| Formula | Symmetry | System | Functional | Remark | Result | lab value |
|---|---|---|---|---|---|---|
| ScTiSnN | P6̄m2 | - | r2SCAN meta-GGA | - | mean density of states in a window of roughly ±0.2 eV centred on EF 0.483 states/eV per atom | - |
| RuCo₂PtRh₂Al₆ | Pmm2 | - | PET-OMat-S (machine-learned potential) | - | arithmetic mean of the Voigt and Reuss shear moduli 93.21 GPa; polycrystalline Young's modulus (Hill) 239.1 GPa; VRH Poisson's ratio 0.283; polycrystalline longitudinal sound velocity 6.097 km s⁻¹; polycrystalline transverse sound velocity 3.356 km s⁻¹; Debye temperature (elastic) 472.8 K | - |
| D0a NbNi₃ | - | applied [010]–[100] shear of +2.25% | DFT (PBEsol) | - | mean density of states in a window of roughly ±0.2 eV centred on EF 0.644 states/eV per atom; strain energy 1.226 meV atom⁻¹; shear stress τ 1.412 GPa | - |
| In₄HgTe₃ | Fmmm | - | r2SCAN meta-GGA | - | mass density 7.167 g/cm3; mean nearest-neighbour distance 3.041 Å | - |
| HfZrTaS₆ | Cm | - | v2-sregTM | - | mean density of states in a window of roughly ±0.2 eV centred on EF 0.335 states/eV per atom | - |
| CoPd | Pmma | -3% isotropic strain within the (001) plane | MS2 | - | mean density of states in a window of roughly ±0.2 eV centred on EF 0.605 states/eV per atom; mean magnitude of the group velocity on the Fermi surface 4.247 10⁵ m/s; spin polarization near the Fermi level -54.33 %; highest spin moment of any atom 2.014 μB | unstrained CoPd (phase not stated): ordered moment = 1.97 μB (for Co, neutron diffraction) |
| Co₁₀CuRu | Cm | - | r2SCAN meta-GGA | - | net spin moment 1.5 Bohr magnetons per atom | - |
| Ti₂Fe | I4/mmm | - | PET-OMat-S (machine-learned potential) | - | mean atomic volume 14 A^3/atom | - |
| TiSSe | I212121 | +2% uniaxial strain along [010] | DFT (PBEsol) | - | d_max from Ti to its first coordination shell 2.387 Å; average transverse strain -0.306 % | - |
| Cu5Ge | R32 | +1.5% uniaxial strain along [11-20] | PET-OMat-S (machine-learned potential) | - | strain energy 0.717 meV atom⁻¹; uniaxial tensile stress (negative in compression) 1.312 GPa | - |
| C₆H₆N₂O₄S | Cc | at a pressure of 1.5 GPa | HSE06+D3 | - | theoretical band gap Eg 3.8 eV | - |
| Ti2VSSe5 | P3m1 | - | OFR2 | - | mean density of states in a window of roughly ±0.2 eV centred on EF 0.382 states/eV per atom; spin polarization near the Fermi level 44.44 %; highest spin moment of any atom 1.224 μB | - |
| C₇H₅NO₅ | P1̄ | - | mBEEF | - | theoretical Eg^dir 2.810 eV | - |
| NaYIn₂Br₆ | R3 | - | r2SCAN meta-GGA | - | mean atomic volume 34 A^3/atom | - |
| MgPd₆Al | P4/mmm | - | PET-OMAD-S (machine-learned potential) | - | arithmetic mean of the Voigt and Reuss shear moduli 41.09 GPa; polycrystalline Young's modulus (Hill) 113.2 GPa; elastic stiffness c11 173.1 GPa; elastic stiffness c12 139.8 GPa; elastic stiffness c13 145.0 GPa; elastic stiffness c33 177.4 GPa | - |
| TaSe₅ | Cmcm | at a pressure of 1.5 GPa | HSE06+D3(BJ) | - | theoretical band gap Eg 0.0 eV | - |
| YSc₂AlN₄ | C2/m | +1% isotropic strain within the (010) plane | r2SCAN meta-GGA | - | electron effective mass 0.33 m_e | - |
| Fe₂Pt₇ | P3̄1m | - | MACE-MPA-0 (machine-learned potential) | - | formation enthalpy -0.1 eV per atom | - |
| Ti₂RuNiSb₂ | I4̄2d | - | HSE06 hybrid DFT | - | formation enthalpy -0.8 eV per atom | - |
| pyrite-type GeN2 | Pa-3 | -2% uniaxial strain along [111] | DFT (PBEsol) | doubtful | electron effective mass 0.52 m_e | - |
| Nb2SeS | Cm | - | SevenNet-l3i5 (machine-learned potential) | - | compression modulus 138 GPa | - |
| HfCuSn | P6₃/mmc | - | PET-OMat-S (machine-learned potential) | - | mean atomic volume 18 A^3/atom | - |
| ErCoC | P4₂/mmc | +0.8% uniaxial strain parallel to [100] | MACE-MPA-0 (machine-learned potential) | - | mean atomic volume 15 A^3/atom | - |
| Ba₂CdAuZn₄ | Pm | - | DFT (PBEsol) | doubtful: it relaxed to a cell whose proportions differ from the given one's by over 8% | mean atomic volume 23 A^3/atom | - |